Calculated properties

Formula & Space group & Functional & Plasma frequency [eV] & Rms Fermi velocity [×10⁵ m/s] & Resistivity times mean free path [×10⁻¹⁶ Ω m²] & Lowest plasma frequency [eV] & Highest plasma frequency [eV] & Resistivity times mean free path along best axis [×10⁻¹⁶ Ω m²] \\
\hline
Ni₂IrTe₄ & C2/m, No. 12 & r2SCAN & 3.56 & 4.43 & 18.5 & 2.97 & 3.82 & 15.8 \\
FeZn5 & Cmmm & r2SCAN & 4.53 & 6.43 & 17.7 & 2.11 & 5.36 & 13.2 \\